We ran r2SCAN meta-GGA on the point defect Ag<sub>Zn</sub><sup>0</sup> (site 2 of 3) in Ba<sub>2</sub>MgAg<sub>3</sub>Zn<sub>4</sub> [P-4m2] (supercell of 30 atoms) and found that its mean outward relaxation of the nearest neighbours around the defect is 0.105 angstrom. We ran r2SCAN meta-GGA on a neutral Ti-on-Co antisite in Ti2CrCo [P4/mmm] (32-atom cell) and found that its mean outward relaxation of the nearest neighbours around the defect is 0.075 angstrom and its greatest distance moved by any host atom is 0.100 angstrom.